Computed values

NiPd [Fd-3m] was studied in DFT (LDA), where its density of states within about 0.4 eV of the Fermi level equals 1.525 states/eV per atom, its spin polarisation near the Fermi level equals -56.52 % and its largest spin moment on one atom equals 0.807 μB.

Within TPSS, LiO5Ta2 [Pnma] (remark: doubtful: a missing or small moment may come from starting with too little spin, or none) is found to have a density of states within about 0.4 eV of the Fermi level of 0.311 states/eV per atom.

NbW2MoS8 [Imm2] (-1.5% uniaxial strain along [001]) was studied in GFN1-xTB (tight binding) (remark: doubtful: the average over energy may be far from the value at the Fermi level itself, and can even change the other way), where its density of states within about 0.4 eV of the Fermi level equals 0.363 states/eV per atom.

Within DFT-r2SCAN, Ru6Ta5Ti [P2/m] ((010) biaxial strain, ε = -3%) is found to have a density of states within about 0.4 eV of the Fermi level of 0.559 states/eV per atom, an energy relative to the unstrained cell of 39.89 meV/atom and a mean in-plane stress, positive in tension of -14.27 GPa.

Within PW91, C2SiTi2W [P63mc] is found to have a density of states within about 0.4 eV of the Fermi level of 0.344 states/eV per atom.

Within vdW-DF2, O8RuTa3 [R-3] (in the RuIr3O8 lattice) (remark: doubtful: the average over energy may be far from the value at the Fermi level itself, and can even change the other way) is found to have a density of states within about 0.4 eV of the Fermi level of 0.407 states/eV per atom.

Mo3ReS8 [P-6m2] ((0001) biaxial strain, ε = -1.2%) was studied in rev-vdW-DF2, where its density of states within about 0.4 eV of the Fermi level equals 0.252 states/eV per atom.

N3Ta2Zr [C2/m] (pressure: 10 GPa) was studied in optB88-vdW, where its density of states within about 0.4 eV of the Fermi level equals 0.375 states/eV per atom.

CsCl-type LiAu [Pm-3m] was studied in DFT-PBE, where its density of states within about 0.4 eV of the Fermi level equals 0.233 states/eV per atom and its highest zone-centre vibration of the computed cell equals 415.9 cm⁻¹.

C4Si3W [P3m1] was studied in DFT-PBE (remark: doubtful: the average over energy may be far from the value at the Fermi level itself, and can even change the other way), where its density of states within about 0.4 eV of the Fermi level equals 0.197 states/eV per atom.

Within DFT-PBEsol, FNaNb4O5 [P4/mmm] ((001) biaxial strain, ε = -2%) is found to have a density of states within about 0.4 eV of the Fermi level of 0.242 states/eV per atom, an energy relative to the unstrained cell of 18.32 meV/atom and a mean in-plane stress, positive in tension of -11.59 GPa.

C5Ge3Si5Sn3 [R3m] ((0001) biaxial strain, ε = +4.5%) was studied in DFT-PBE, where its density of states within about 0.4 eV of the Fermi level equals 0.092 states/eV per atom, its energy relative to the unstrained cell equals 41.70 meV/atom and its mean in-plane stress, positive in tension equals 8.508 GPa.

Within DFT-PBE, FeMnNi [Cm] (+0.75% uniaxial deformation along [010]) is found to have a density of states within about 0.4 eV of the Fermi level of 1.351 states/eV per atom, a largest spin moment on one atom of 1.951 μB, an energy relative to the unstrained cell of 0.593 meV/atom and a uniaxial stress, positive in tension of 2.335 GPa.

Within SCAN, ScRh6AsP3 [P-6] is found to have a density of states within about 0.4 eV of the Fermi level of 0.443 states/eV per atom.

Within DFT-PBE, AuCuIn8Mn2 [P422] (-2% uniaxial deformation along [110]) is found to have a density of states within about 0.4 eV of the Fermi level of 0.523 states/eV per atom, a spin polarisation near the Fermi level of 1.38 %, a largest spin moment on one atom of 3.332 μB, an energy relative to the unstrained cell of 1.896 meV/atom and a uniaxial stress, positive in tension of -1.417 GPa.

Nb3O8V [C2/m] was studied in SCAN, where its density of states within about 0.4 eV of the Fermi level equals 0.340 states/eV per atom, its spin polarisation near the Fermi level equals 41.37 % and its largest spin moment on one atom equals 2.043 μB.

Li3Ni3AgO8 [R-3m] (+2% biaxial strain in the (0001) plane) was studied in DFT-PBEsol (remark: doubtful: the average over energy may be far from the value at the Fermi level itself, and can even change the other way), where its density of states within about 0.4 eV of the Fermi level equals 0.515 states/eV per atom.

Within AM05, CoPW [Pnma] is found to have a density of states within about 0.4 eV of the Fermi level of 0.608 states/eV per atom.

Within DFT-PBEsol, B3Fe2Ni [Cmcm] is found to have a density of states within about 0.4 eV of the Fermi level of 0.576 states/eV per atom, a spin polarisation near the Fermi level of -23.76 % and a largest spin moment on one atom of 0.722 μB.

ordered Hg0.25Zn0.75Ba0.5Ca0.5O2 [P4/mmm] (uniaxial [100] strain of +1.6%, laterally clamped) was studied in DFT-PBE, where its density of states within about 0.4 eV of the Fermi level equals 0.119 states/eV per atom.

Within DFT-PBEsol, Fe13Ni3 [P4/mmm] is found to have a density of states within about 0.4 eV of the Fermi level of 1.065 states/eV per atom, a spin polarisation near the Fermi level of -27.98 % and a largest spin moment on one atom of 2.514 μB.

KFeF3 (potassium iron(II) fluoride) [P4/mmm] (shear strain of +3% between the [001] and [110] directions) was studied in DFT-PBEsol, where its density of states within about 0.4 eV of the Fermi level equals 0.664 states/eV per atom, its largest spin moment on one atom equals 3.516 μB, its energy relative to the unstrained cell equals 0.423 meV/atom and its shear stress equals 0.663 GPa. Experiment gives unstrained KFeF3 (perovskite, Pm-3m) an ordered moment of 4.4 μB (for Fe, neutron diffraction).

Within DFT-PBE, Ag5CuSn2 [P21/m] (+2.4% uniaxial deformation along [001]) is found to have a density of states within about 0.4 eV of the Fermi level of 0.257 states/eV per atom.

Al2Mn2PbSi [P4mm] (↑↓↑↓ spin stacking of (110) planes) was studied in DFT (LDA), where its density of states within about 0.4 eV of the Fermi level equals 0.793 states/eV per atom, its largest spin moment on one atom equals 1.091 μB and its energy relative to the ferromagnetic start equals 12.12 meV per Mn atom.